- oxygen vacancy (V_O) close to the interface between amorphous SiO$_{2}$ and amorphous InGaZnO$_{4}$ (model 2), 5.7 Å from interface 2 on the amorphous SiO$_{2}$ side: r²SCAN (remark: one site in one model; one charge is only metastable; a lower state of another sort isn't counted; the same calculation in HSE06 missed its lab check) transition level above valence band of amorphous InGaZnO4 (+2/+1) 1.81 eV, transition level above valence band of amorphous InGaZnO4 (+2/0) 1.75 eV